{"compound": "near-interfacial V_Ge center in a SiO₂-on-Ge(001) stack", "system": "3.4 Å into the Ge from interface 1, at a site bonded to 4 Ge", "method": "r2SCAN", "remark": "one site in one model; shallow levels aren't counted", "preferred charge state for a Fermi level at the Ge valence-band edge [e]": -1, "most stable charge state for a Fermi level at the Ge conduction-band edge [e]": -2}
{"compound": "a regular Ge-Ge bond with added N near the interface of GeO2 on Ge(001)", "system": "1.1 Å into the Ge from interface 1", "method": "TASK", "remark": "one site in one model; shallow levels aren't counted; the defect moves or rebonds away from this site; a nearby site is lower; a lower state of another sort isn't counted; includes a wider rearrangement of the stack", "preferred charge state for a Fermi level at the Ge valence-band edge [e]": 1, "most stable charge state for a Fermi level at the Ge conduction-band edge [e]": -1}